{"compound": "Mn_Co at the Σ9 (221)[11̄0] STGB in fluorite-type CoSi₂", "system": "0.79 solute atoms per nm²", "method": "PBEsol + Landauer transport", "remark": "the same calculation in r2SCAN missed its lab check on pure metals' clean boundaries; a lower, rearranged form isn't counted; what a magnetic solute adds depends strongly on the functional; the functionals differ on the solute's moment; may not be converged; its magnetic state is unsure", "spin-up areal resistance [fΩ m²]": 3.44, "AR_↓ [fΩ m²]": 3.33}
{"compound": "CsCl-type RuAl(110)–N–CsCl-type RuAl(110) junction with 12.7 N atoms per nm²", "system": "listed from the bottom up, close-packed rows parallel", "method": "r²SCAN + Landauer transport", "remark": "this method missed its lab check on sharp joins of pure metals; an idealized interface; it has moments that may be an artifact; a lower structure may exist", "spin-up areal resistance [fΩ m²]": 6.68, "AR_↓ [fΩ m²]": 5.80}